compound; case; method; remark; result
Cl2/MgO(100) adsorption system with a bare substrate; non-dissociative adsorption, θ = 0.71 nm⁻²; RPBE-D3//r²SCAN+rVV10; not checked against measurements; adsorption energy (negative if bound) -0.67 eV
atomic O adsorbed on fluorinated monoclinic ZrO2(001), with 7.5 bridging F per nm²; coverage of 0.93 × 10¹⁴ cm⁻²; rev-vdW-DF2//r²SCAN+rVV10; not checked against measurements; "adsorption energy (negative if bound) -2.37 eV; adsorption energy (against half a free O2 molecule) 0.71 eV"
Mo(N(CH3)2)4 adsorbed on Mo(110) precovered with 11.4 O per nm²; 1.75 nm² cell; RPBE//rev-vdW-DF2; "the same calculation in rev-vdW-DF2 missed its lab check on clean surfaces; includes a transfer of charge that depends on the cell, and is probably overstated; an adsorbed state may be short-lived; it may split as it lands; the layer has a lower arrangement that the search missed"; adsorption energy (negative if bound) -0.78 eV
adsorbed HCHO on bare Rh(111); non-dissociative adsorption, θ = 1.01 nm⁻²; RPBE; the same calculation in r2SCAN+rVV10 missed its lab check; adsorption energy (negative if bound) -0.39 eV
ZrCl4/β-Si3N4(0001) adsorption system with site densities of 6.0 per nm² for OH and 6.0 per nm² for NH; non-dissociative adsorption, θ = 0.67 nm⁻²; ωB97M-V//r²SCAN+rVV10; "not checked against measurements; the surface is metastable, as it has a lower form; a bond of the surface opens"; adsorption energy (negative if bound) -1.55 eV
dicobalt hexacarbonyl tert-butylacetylene adsorbed on α-cristobalite SiO2(101) with 4.9 single silanols per nm²; non-dissociative adsorption, θ = 0.61 nm⁻²; RPBE-D3//r²SCAN+rVV10; the same calculation in r2SCAN+rVV10 missed its lab check; adsorption energy (negative if bound) -0.75 eV
Ru(chd)(CO)3 adsorbed on Ru/Si-terminated CsCl-type RuSi(110) precovered with 12.9 Si per nm²; 1.7 nm² cell, chd: 1,3-cyclohexadiene; optB88-vdW//rev-vdW-DF2; the same calculation in rev-vdW-DF2 missed its lab check on clean surfaces; "adsorption energy (negative if bound) -0.88 eV; change in adsorption energy from the clean surface (positive if weaker) -0.16 eV"
pyrrole adsorbed on fluorinated monoclinic HfO2(-111), with 18.3 F per nm²; coverage 0.76 per nm², intact; r²SCAN+rVV10; "not checked against measurements; the surface is metastable, as it has a lower form; a bond of the surface opens"; adsorption energy (negative if bound) -0.81 eV
pyridine adsorbed on a free monolayer of WS2; non-dissociative adsorption, θ = 0.72 nm⁻²; rev-vdW-DF2//r²SCAN+rVV10; not checked against measurements; adsorption energy (negative if bound) -0.44 eV
HfBr4 adsorbed on Si(100)-(2×1) with one OH and one H per dimer, all OH on the same side of the row; non-dissociative adsorption, θ = 0.85 nm⁻²; rev-vdW-DF2//r²SCAN+rVV10; not checked against measurements; adsorption energy (negative if bound) -1.02 eV
SOCl2/TiN(100) adsorption system with a bare substrate; non-dissociative adsorption, θ = 0.86 nm⁻²; rev-vdW-DF2; "the same calculation in r2SCAN+rVV10 missed its lab check; partly dissociated, with a bond stretched by over 18%; at best metastable, as a reacted form is lower in r2SCAN+rVV10"; adsorption energy (negative if bound) -3.68 eV
CHF3 on hydroxylated bixbyite Y2O3(111) with 3.1 bridging OH per nm²; non-dissociative adsorption, θ = 0.52 nm⁻²; ωB97M-V//r²SCAN+rVV10; not checked against measurements; adsorption energy (negative if bound) -0.59 eV
MoOI on the Si-terminated (110) surface of Mo3Si; -; r²SCAN+rVV10//rev-vdW-DF2; the same calculation in rev-vdW-DF2 missed its lab check; "adsorption energy (negative if bound) -5.38 eV; formation energy (against Mo(s), HI(g), H2O(g) and H2(g)) -2.15 eV"
atomic Cl adsorbed on Ir(111) precovered with 9.7 O per nm²; 1.03 nm² cell; rev-vdW-DF2; "this method missed its lab check on clean surfaces; the layer rearranges into a higher form than its reference, and a lower one may exist; the search may have missed a lower arrangement of the layer"; "adsorption energy (negative if bound) -2.44 eV; change in adsorption energy from the clean surface (positive if weaker) 0.78 eV"
WF6/AlN(10-10) adsorption system with a bare substrate; non-dissociative adsorption, θ = 1.08 nm⁻²; HSE06-D3//r²SCAN+rVV10; "not checked against measurements; partly dissociated, with a bond stretched by over 18%; at best metastable, as a reacted form is lower in r2SCAN+rVV10"; adsorption energy (negative if bound) -4.01 eV
atomic chlorine adsorbed on the Si-terminated (111) surface of CoSi2 with 10.8 preadsorbed oxygen atoms per nm²; simulation cell of 1.12 nm² in the surface plane; RPBE//rev-vdW-DF2; "the same calculation in rev-vdW-DF2 missed its lab check on clean surfaces; the surface itself rearranges; the layer rearranges into a lower form than its reference; the layer has a lower arrangement that the search missed; may include a further rebuilding of the surface"; "adsorption energy (negative if bound) -3.32 eV; change in adsorption energy from the clean surface (positive if weaker) -0.57 eV"